Calculated properties

We ran r2SCAN on Ar bound to the Si vacancy in RuSi in #221 (Ar with 8 Ru and 6 Si neighbors) and found that its QTAIM atomic charge q(Ar) is -0.20 e and its argon atomic volume V from Bader partitioning is 12.7 Å^3.